AgCu8Mg3 (space group P3m1) by r²SCAN -> volume 13.8 Å^3/atom
InPd3Zr2 (space group P-3m1) by r²SCAN -> ρλ along the worst axis 24.4 ×10⁻¹⁶ Ω m²
TiFeBi2O6 (space group P2_1/c) by r²SCAN+U -> ΔE_f -1.96 eV atom⁻¹
SnFe3Nb2 (space group P6_3/mmc) by HSE -> calculated electronic band gap 0.00 eV
HfY3Rb3S8 (space group R-3m) by HSE -> calculated smallest direct gap 2.90 eV, calculated band gap with SOC 2.85 eV, calculated direct gap E_g,dir with spin-orbit coupling included 2.85 eV
Ga7Pd5Ca (space group Imm2) by r²SCAN -> DOS at E_F 0.36 per eV per atom
Bi4PdRh3Sr2 (space group P-4m2) by r²SCAN+rVV10 -> V_zz at the Sr nucleus -0.55 ×10²¹ V/m², (V_xx − V_yy)/V_zz at the Sr site 0.32, magnitude of the Sr quadrupole coupling constant 4.05 MHz, frequency of the uppermost Sr NQR line 0.669 MHz, V_zz at the Pd nucleus 3.70 ×10²¹ V/m², (V_xx − V_yy)/V_zz at the Pd site 0.00
Ga2Cu2PdNiZr2 (space group P-4m2) by r²SCAN -> shear elastic modulus 34.5 GPa, elastic modulus (E) 96.2 GPa, Poisson's ratio σ 0.40, density ρ 8.50 g/cm³, bulk modulus 153 GPa, A^U 1.1
Al5CuMo2 (space group P4/mmm) by r²SCAN -> optical dielectric constant (real part, 633 nm) 21, imaginary part of the dielectric function at 633 nm 18
RhNiLaSi2 (space group I-4m2) by r²SCAN -> unscreened plasma energy of the conduction electrons 4.29 eV, minimum unscreened ħω_p over polarizations 3.77 eV, first (lowest) plasmon energy 15.10 eV, percentage of solar radiation absorbed by an opaque slab 46 %, luminous transmittance of a 10 nm thick film 33 %, bandwidth of hyperbolic dispersion 0.00 eV
AuAg3Sc (space group Cm) by r²SCAN -> absorptive part of the interband relative permittivity at 3 eV 12, absorptive part of the interband relative permittivity at 5 eV 6.6
Ir2La3B2N3 (space group I4/mmm) by r²SCAN -> shear elastic modulus 75.3 GPa, elastic modulus (E) 198 GPa, Poisson's ratio σ 0.31, density ρ 9.49 g/cm³, bulk modulus 175 GPa, A^U 0.27